We ran BEEF-vdW on rock-salt NbC [Fm-3m] (remark: the same as without the splitting, since it is a metal in BEEF-vdW) and found that its ω_max(Γ) with LO-TO splitting is 514 cm-1.